Computed values

adsorbate-free hexagonal La2O3(0001) surface, reaction La(acnac)3* + 3 H* (on O) → La vacancy holding 3 H + La(acnac)3(g) (acnac = 4-iminopent-2-en-2-olate) at a top La atom (originally bonded to 6 O), in-plane supercell area: 1.20 nm2 | ωB97M-V//r2SCAN+rVV10 (remark: not checked against measurements; a state may be metastable; crowded by its periodic images) | desorption energy of the volatile etch product 4.24 eV
YF3(010), reaction YBr* + 2 F* → Y vacancy + YF2Br(g) at a top Y atom (originally bonded to 8 F), 1.66 nm² cell | rev-vdW-DF2//r2SCAN+rVV10 (remark: not checked against measurements) | desorption energy of the volatile etch product 5.48 eV
α-AlF3(01-12) with one added AlF3 unit, reaction Al(CH3COO)2* + F* → AlF(CH3COO)2(g) at the added Al atom (originally bonded to 5 F), 1.92 nm² cell | RPBE//r2SCAN+rVV10 (remark: not checked against measurements) | desorption energy of the volatile etch product 2.15 eV
CuCl2(001), reaction Cu(tfac)* + Cl* → Cu vacancy + CuCl(tfac)(g) (tfac = trifluoroacetylacetonate) at a top Cu atom (originally bonded to 4 Cl), 1.67 nm² cell | r2SCAN+rVV10 (remark: not checked against measurements; a lower magnetic state may exist) | desorption energy of the volatile etch product 1.92 eV
SnF4 (001), reaction SnI4* → Sn vacancy + SnI4(g) at a top Sn atom (originally bonded to 6 F), in-plane supercell area: 1.65 nm2 | r2SCAN+rVV10 (remark: not checked against measurements; a state may be metastable) | desorption energy of the volatile etch product 1.82 eV
CuCl (110), reaction Cu(PMe3)* + Cl* → Cu vacancy + CuCl(PMe3)(g) at a top Cu atom (originally bonded to 3 Cl), in-plane supercell area: 1.60 nm2 | RPBE//r2SCAN+rVV10 (remark: not checked against measurements; the whole slab distorted, so it may not be the real surface) | desorption energy of the volatile etch product 0.12 eV
amorphous HfOF2, reaction Hf(HCOO)* + 3 F* → Hf vacancy + HfF3(HCOO)(g) at a top Hf atom (originally bonded to 6 F), in-plane supercell area: 1.39 nm2 | HSE06-D3(BJ)//r2SCAN+rVV10 (remark: not checked against measurements; one site of one small amorphous model) | desorption energy of the volatile etch product 3.07 eV
HfF4 (-111), reaction Hf(OCH3)4* → Hf vacancy + Hf(OCH3)4(g) at a top Hf atom (originally bonded to 6 F), in-plane supercell area: 1.78 nm2 | r2SCAN+rVV10 (remark: not checked against measurements; a state may be metastable) | desorption energy of the volatile etch product 3.82 eV
MgO(100) at zero adsorbate coverage, reaction MgCl2(N2H4)* + 2 H* (on O) → Mg vacancy holding 2 H + MgCl2(N2H4)(g) at a top Mg atom (originally bonded to 5 O), in-plane supercell area: 1.41 nm2 | RPBE//r2SCAN+rVV10 (remark: not checked against measurements; a state may be metastable) | desorption energy of the volatile etch product 1.51 eV
(01-12) surface of GaF3 with one extra GaF3 unit, reaction Ga(HCOO)2* + F* → GaF(HCOO)2(g) at the added Ga atom (originally bonded to 6 F), in-plane supercell area: 2.01 nm2 | RPBE//r2SCAN+rVV10 (remark: not checked against measurements; a state may be metastable) | desorption energy of the volatile etch product 1.11 eV
fluorine-terminated m-ZrO2(-111) with a F surface density of 18.0 nm⁻², reaction Zr(acac)2* + 2 F* → Zr vacancy + ZrF2(acac)2(g) at a top Zr atom (originally bonded to 6 F; already out on the surface, 6.4 Å from its lattice site), for a reconstructed variant of the surface, lateral cell area 1.33 nm² | HSE06-D3(BJ)//r2SCAN+rVV10 (remark: not checked against measurements; the last uptake includes an O atom's return to its site; the surface has many rebuilt forms, and lower ones may exist; the surface is metastable, as it has a lower form) | desorption energy of the volatile etch product 3.91 eV
fluorinated α-Al2O3(0001), with 10.2 F per nm², reaction Al(acnac)* + 2 F* → Al vacancy + AlF2(acnac)(g) (acnac = 4-iminopent-2-en-2-olate) at a top Al atom (originally bonded to 3 F and 3 O), in a rebuilt form of the surface, 1.37 nm² cell | ωB97M-V//r2SCAN+rVV10 (remark: not checked against measurements; the surface has many rebuilt forms, and lower ones may exist) | desorption energy of the volatile etch product 5.56 eV